Calculated properties

cubic diamond (Fd-3m) with 3.12% substitution of C by Al (dopant density 5.5×10²¹ cm⁻³), regular array of uncharged dopant atoms, r2SCAN-optimized cell of the undoped host, site point group -43m by DFT (r2SCAN) (remark: not checked against measurements) → mean nearest-neighbor distance of Al 1.776 Å, displacement of Al from the lattice site 0.00 Å, mean nearest-neighbor distance of the replaced atom in the undoped host 1.541 Å